Simulation summary

C2H2/Ni2Al3(10-11) (Al-terminated) was studied in rev-vdW-DF2, where its zero-point energy change on adsorption equals 0.06 eV, its net Bader charge on the adsorbate equals -2.51 e, its work function change on adsorption (one adsorbate per 1.21 nm²) equals 0.07 eV and its highest harmonic wavenumber of the adsorbate equals 2948 cm-1.

Al(C2H5)F2 adsorbed on Al/Ru-terminated RuAl(110) was studied in rev-vdW-DF2, where its zero-point energy change on adsorption equals -0.01 eV, its net Bader charge on the adsorbate equals 0.02 e, its work function change on adsorption (one adsorbate per 1.01 nm²) equals 0.18 eV and its highest harmonic wavenumber of the adsorbate equals 3006 cm-1.

Within rev-vdW-DF2, SiFI3/Mo5Si3(110) (Si-terminated) is found to have a zero-point energy change on adsorption of 0 eV, a net Bader charge on the adsorbate of -0.10 e, a work function change on adsorption (one adsorbate per 1.01 nm²) of -0.33 eV and a highest harmonic wavenumber of the adsorbate of 833 cm-1.

CO/NiAl(100) (Al-terminated) was studied in rev-vdW-DF2, where its zero-point energy change on adsorption equals 0.05 eV, its net Bader charge on the adsorbate equals -2.64 e, its work function change on adsorption (one adsorbate per 1.0 nm²) equals 0.11 eV and its highest harmonic wavenumber of the adsorbate equals 838 cm-1.